crystal, symmetry, system, method, remark, E_f [eV]
B2 RuGa, Pm-3m, "V_Ru^0, 32-atom cell, Ru-rich", r2SCAN, -, 0.62
ordered PbZr0.5Ti0.5O3, Cm, "V_O^0 (next to 1 Ti and 1 Zr), 30-atom cell, from the pure elements", r²SCAN+rVV10, doubtful: it includes the strain energy of another functional's geometry, 5.53
Cs2CuF6, Fm-3m, "V_Cs^0, 36-atom cell, from the pure elements", LDA, doubtful: it includes the strain energy of another functional's geometry, 7.41
SnP3 (tin triphosphide), R-3m, "Sn_P^0, 32-atom cell, P-rich", LDA, -, 0.66